{"compound": "LaPd4Sn2Sr", "space_group": "P-6m2, #187", "method": "r2SCAN", "hyperbolic spectral bandwidth Δ(ħω) [eV]": 0.00, "interband ε_2 averaged over 800–2500 nm": 14}
{"compound": "Co2Pt2Rh3", "space_group": "Cmmm, #65", "method": "r2SCAN", "3d-projected local density of states at the Fermi level per eV per cobalt atom": 0.92, "4d-projected local density of states at the Fermi level per eV per rhodium atom": 1.12, "5d-projected local density of states at the Fermi level per eV per platinum atom": 0.55}
{"compound": "AlCu6Zn8", "space_group": "R-3, #148", "method": "r2SCAN", "free-carrier plasma energy without interband screening [eV]": 7.25, "smallest principal Drude plasma energy ħω_p [eV]": 6.92, "lowest bulk plasmon energy [eV]": 13.36, "plasmonic quality factor −ε_1/ε_2 at 633 nm": 0.77, "opaque-surface solar absorptance α_sol [%]": 26, "visible transmittance T_vis at a film thickness of 10 nm [%]": 29}
{"compound": "TbPdZn", "space_group": "P-62m", "method": "r2SCAN", "real part of the dielectric function at 633 nm": -6.6, "imaginary part of the dielectric function at 633 nm": 13}